At the r2SCAN level, the (10-10) surface of SrAl₂Ge₂ [P-3m1] (terminated by a half layer of Sr, with AlGe beneath) shows an electron work function of 2.43 eV.